Computed values

GeSi9 (Cm); GFN1-xTB (tight binding); lowest optical-branch frequency at the BZ center (negative for an imaginary mode): 89.05 cm^-1
Hg2AsCl (No. 156); SevenNet-0 (machine-learned potential); lowest optical-branch frequency at the BZ center (negative for an imaginary mode): -70.68 cm^-1